Se2 V1 Zn1 (space group No. 115) by rVV10 -> calculated E_g 0.0 eV
Mg1 O2 Zn1 (space group No. 160) by PBEsol on HSE06 bands+SOC -> mean mobility of electrons over crystal directions at 300 K 230.3 cm²/Vs, μ_e in the basal plane at 300 K 231.2 cm²/Vs, c-axis component of the electron mobility tensor at 300 K 228.6 cm²/Vs
Ag3 Al1 Ga2 O6 (space group No. 12) by vdW-DF2 -> m_e* 0.29 m_0
Pb4 Sn1 Te5 (space group No. 12) by PET-MAD-S 1.6 (machine-learned potential) -> lowest ω_opt(Γ) (< 0 if imaginary) 28.83 1/cm
Ni5 Pd1 Ti2 (space group No. 21) by LAK (remark: doubtful: it includes the strain energy of another functional's geometry) -> excess enthalpy over a mechanical mixture of I4/mmm TiPd₃ and I4/mmm TiNi₃ 35.36 meV per atom
NiCo3 (space group Pmmm) by DFT (PBEsol) -> density of states within about 0.2 eV of the Fermi energy 1.097 states/eV per atom, mean Fermi speed 2.899 10⁵ m/s, spin polarisation near the Fermi level -72.88 %, arithmetic mean of the Voigt and Reuss shear moduli 111.8 GPa, VRH Young's modulus 290.4 GPa, largest local spin magnetic moment μ_spin 1.679 Bohr magnetons
Ca2 F2 O1 Se2 Zn2 (space group No. 139) by DFT (LDA) (remark: doubtful: it includes the strain energy of another functional's geometry) -> formation energy per atom -2.3 eV atom⁻¹
TaPtAl (space group F-43m), -1.2% uniaxial strain along [110] by EAM (force field) -> average volume per atom 19 Å³/atom
Sn7S2SeTe4 (space group R3m) by DFT (r2SCAN) (remark: without LO-TO splitting) -> ω_max(Γ) 206 1/cm
Mg5ZnSe (space group P4/mmm) by DFT (LDA) -> average volume per atom 21 Å³/atom
La2 O6 Sn1 Sr1 (space group No. 148), uniaxially strained by -3% along [112̄0] by PET-OMat-S (machine-learned potential) -> average volume per atom 16 Å³/atom
Pt2 Rh1 Zn1 (space group No. 65), under biaxial strain of -1.5% in the (001) plane by hybrid DFT (HSE06) -> calculated E_g 0.0 eV
C2 Ge1 Si3 (space group No. 119), under biaxial strain of +1.5% in the (100) plane by DFT (r2SCAN) -> lattice parameter c 14.90 Å, density 3.729 g/cm^3, ⟨d_NN⟩ 2.003 Å, shortest bond length from Ge to its first coordination sphere 2.310 Å, distance from Ge to its farthest first-shell neighbor 2.323 Å, strain perpendicular to the (100) plane -1.263 %
Ag2 Pb1 Se4 Zn1 (space group No. 82) by hybrid DFT (HSE06) -> calculated E_g 0.3 eV
Ru2 Ta1 W3 (space group No. 65) by r2SCAN+rVV10 (remark: doubtful: it includes the strain energy of another functional's geometry) -> formation energy per atom 0.1 eV atom⁻¹
Er1 Mg8 Sr3 (space group No. 115) by r2SCAN+SOC (remark: doubtful: it includes the strain energy of another functional's geometry) -> excess enthalpy over a mechanical mixture of Fd3̄m Mg₂Sr and Fd3̄m Mg₂Er 13.82 meV per atom
S2 Se2 Te2 Zr3 (space group No. 12) by rVV10 -> compression modulus 30 GPa
Cu2 S4 V1 (space group No. 111) by HSE06+D3(BJ) -> formation energy per atom -0.5 eV atom⁻¹
Cl4 In1 Mg1 Tl1 (space group No. 8) by DFT (r2SCAN) -> average volume per atom 27 Å³/atom
Ga2 In1 P3 (space group No. 119) by PET-MAD-S 1.6 (machine-learned potential) (remark: without LO-TO splitting) -> ω_max(Γ) 360 1/cm
Cd2 O8 Sn3 (space group No. 12) by vdW-DF3-opt2 -> m_e* 0.20 m_0
Cr1 Mo2 W1 (space group No. 216), under biaxial strain of -1.5% in the (001) plane by BEEF-vdW (remark: without LO-TO splitting) -> ω_max(Γ) 269 1/cm
RbK3S2 (space group P-4m2) by B1WC -> calculated E_g 3.2 eV
Cd2 Mn1 S3 (space group No. 186) by SCAN+rVV10 (remark: not the ground state) -> magnetic moment 0.8 μ_B/atom